First-principles data

[PBE] monoclinic Cd2In2AlGaO8 in #12: mixing enthalpy with respect to Imma CdInGaO4 and Imma CdInAlO4 = 1.469 meV/atom